First-principles data

With r2SCAN, we obtain for B2 NiGa a cohesive energy of 4.09 eV per atom.